First-principles data

With GGA-PBEsol, we obtain for S substituting for P (site 1 of 4) in In5P4As (R3m) (1 in 16) (remark: doubtful) a length of lattice vector c of 51.25 angstrom.